Calculated properties

Q: What does vdW-DF2 give for cubic BeSiB (space group No. 216)?
A: The E_f is 0.58 eV per atom.

Experimentally, ZnGeAs2 (I-42d) has a formation enthalpy of -73.2 kJ/mol.
Task: estimate the HSE06 result for chalcopyrite ZnGeAs2.
Answer: E_f -0.24 eV per atom

Q: What does r²SCAN give for orthorhombic PtRb2Se2 (space group No. 71)?
A: The E_f is -1.07 eV per atom.

Task: estimate the r²SCAN result for tetragonal B4CO4 (space group No. 82).
Answer: E_f -1.85 eV per atom

Task: estimate the SCAN result for trigonal In4Al2AsBi5 (space group No. 156).
Answer: E_f -0.05 eV per atom

Q: What does r²SCAN give for tetragonal RhPdBaGe2 (space group No. 119)?
A: The E_f is -0.72 eV per atom.

Task: estimate the r²SCAN result for cubic Cu2Ge (space group No. 225).
Answer: E_f 0.16 eV per atom

Task: estimate the optB88-vdW result for rhombohedral ordered Ga0.25Al1.75NSb (space group No. 160) (remark: doubtful: it includes the strain energy of another functional's geometry).
Answer: E_f -0.61 eV per atom

In the lab, TlO3Cl (phase not stated) shows a formation enthalpy of -134 kJ/mol (298 K).
Q: What does LDA give for TlO3Cl (space group R3m)?
A: The E_f is -0.57 eV per atom.

Q: What does SCAN+rVV10 give for tetragonal ZnPdPtSc (space group No. 119)?
A: The E_f is -1.01 eV per atom.

Q: What does HSE06 give for KLiS (space group P63/mmc)?
A: The E_f is -1.27 eV per atom.

Task: estimate the r²SCAN result for MoTi3N4 (space group Pmmm).
Answer: E_f -1.52 eV per atom

Task: estimate the HSE06 result for ZrNiSi4 (space group R-3m) (remark: doubtful: it includes the strain energy of another functional's geometry).
Answer: E_f -0.42 eV per atom

Task: estimate the r²SCAN result for Y2Sc2SeS3 (space group Pm).
Answer: E_f -2.10 eV per atom

Q: What does MACE-MPA-0 (machine-learned potential) give for orthorhombic Al5N2As3 (space group No. 44) (remark: doubtful: it relaxed to a cell whose proportions differ from the given one's by over 8%)?
A: The E_f is -0.66 eV per atom.

Task: estimate the r²SCAN result for monoclinic AuRbCsF6 (space group No. 8).
Answer: E_f -2.04 eV per atom

Task: estimate the HSE06 result for tetragonal AlNi3Ti2 (space group No. 123).
Answer: E_f -0.44 eV per atom

Task: estimate the BEEF-vdW result for orthorhombic ZrSc2N (space group No. 71).
Answer: E_f -0.87 eV per atom

Task: estimate the HSE06 result for orthorhombic Ge2Sn5C (space group No. 38).
Answer: E_f 0.47 eV per atom

Q: What does r²SCAN give for triclinic Ga2CuLiSe3S (space group No. 1)?
A: The E_f is -0.85 eV per atom.

Q: What does HSE06 give for rhombohedral Al2AgNi (space group No. 160)?
A: The E_f is -0.06 eV per atom.

Q: What does rev-vdW-DF2 give for monoclinic ordered Ba0.75Ca0.25AgSn (space group No. 5) (remark: doubtful: it includes the strain energy of another functional's geometry)?
A: The E_f is -0.49 eV per atom.

Task: estimate the MACE-MPA-0 (machine-learned potential) result for CaMg2As2 (space group P-3m1).
Answer: E_f -0.95 eV per atom

Q: What does MACE-MPA-0 (machine-learned potential) give for orthorhombic Ni5Fe (space group No. 65)?
A: The E_f is -0.06 eV per atom.